DFT results

Task: estimate the optB88-vdW result for VPt3 (Pm-3m).
Answer: frequency of the lowest Γ-point optical mode (negative values denote imaginary frequencies) 104.1 cm^-1

Task: estimate the GGA-PBEsol result for manganese disilicide (I4/mcm).
Answer: frequency of the lowest Γ-point optical mode (negative values denote imaginary frequencies) 128.9 cm^-1

Q: What does PET-OMat-S (machine-learned potential) give for cubic perovskite BaMoO3 (uniaxial strain ε = +0.5% along [001])?
A: The frequency of the lowest Γ-point optical mode (negative values denote imaginary frequencies) is 125.5 cm^-1.

Q: What does GGA-PBEsol give for LuB2C2 (I4/mcm)?
A: The frequency of the lowest Γ-point optical mode (negative values denote imaginary frequencies) is 109.1 cm^-1, the basal-plane ρ_e-ph at 300 K is 14.54 μΩ-cm, the phonon-limited resistivity along the c axis at 300 K is 15.58 μΩ-cm, the total EPC strength λ is 0.540 and the conduction-electron mean free path at 300 K is 9.447 nm.